We ran r2SCAN+rVV10 on Bi3GaK2Zn2 in Cmcm and found that its V/N is 37 Å3/atom.

We ran DFT-r2SCAN on ordered ScHf1.5Zr0.5C2N in Pmma and found that its V/N is 12 Å3/atom.

We ran r2SCAN+rVV10 on AgCuO4SnZn in I-4 and found that its V/N is 14 Å3/atom.

When CsH3SSe in Pnma is calculated with DFT-HSE06, the V/N is 24 Å3/atom.